Calculated properties

1. Al2Ti5C3 MAX phase, +2% uniaxial strain along [1-100], other dimensions held: DFT-PBEsol calculated VBM–CBM gap 0.0 eV